First-principles data

Task: estimate the r2SCAN result for Ag3SCl (R32, No. 155).
Answer: density 5.87 g/cm³, energy above competing phases 34 meV/atom and cohesive energy 2.88 eV/atom

Q: What does r²SCAN+U give for Mn5O8 (C2/m)?
A: The net magnetic moment is 0.0 μB/atom.

Q: What does HSE06 give for Cs3Sr2Cl7 (I4/mmm, No. 139)?
A: The volume is 39 Å³/atom.

Task: estimate the r²SCAN+rVV10 result for Tl2PbSnF6 (P1, No. 1).
Answer: net magnetic moment 0.0 μB/atom

Task: estimate the HSE06 with spin-orbit coupling result for rhombohedral CsGeI3.
Answer: calculated band gap 1.0 eV
As measured, it has a band gap of 1.6 eV.

Q: What does PBE give for Fe2MoO6 (I4122, No. 98)?
A: The formation energy is -1.5 eV/atom.

Q: What does r²SCAN+rVV10 give for lizardite-type Co3Si2O5(OH)4 (P31m, No. 157)?
A: The volume is 10 Å³/atom.

Q: What does r2SCAN give for Eu2AlTaO6 (R-3, No. 148)?
A: The formation energy is -3.3 eV/atom.

Task: estimate the r2SCAN result for YPtCd2 (Pnma).
Answer: calculated band gap 0.0 eV

Q: What does r2SCAN give for KFeCuAs2 (I-4m2)?
A: The shear modulus is 22 GPa and the Young's modulus is 54 GPa.

Q: What does r²SCAN+rVV10 give for PdSi2O6 (C2/m)?
A: The density is 3.93 g/cm³, the energy above competing phases is 86 meV/atom and the cohesive energy is 5.58 eV/atom.

Q: What does r²SCAN+U give for NaAlCrF6 (P42nm, No. 102)?
A: The volume is 12 Å³/atom.